AM05 run on In2GaBP4 [Pmm2, no. 25] (remark: doubtful: it includes the strain energy of another functional's geometry) finished: mixing energy relative to Ga3BP4 and In3BP4 in the Pmm2 structure = 33.01 meV atom⁻¹